Simulation summary

amorphous InGaZnO4, reaction Ga-O + H2 → Ga-H + H-O of one molecule with one Ga-O bond, at one 1.89 Å bond picked for a low transition state, with the attacked Ga bonded to 5 O, and the leaving O to 2 Ga and 1 Zn at angles of 96° and 149° to the bond, at the transition state by r2SCAN+rVV10 (remark: a learned potential made the glass; other bonds change too; reducing the cations instead may be far more favourable; the attacked bond doesn't fully break) -> imaginary vibrational frequency with the remaining glass atoms frozen 445 cm⁻¹, d(Ga–O) between the attacked and leaving atoms 1.92 angstrom, r(Ga_attacked–H_mol) for the molecule's attacking atom 2.59 angstrom, internuclear distance r between the attacking and transferred H atoms of the molecule 0.88 angstrom, d(O_leaving–H_transferred) 1.38 angstrom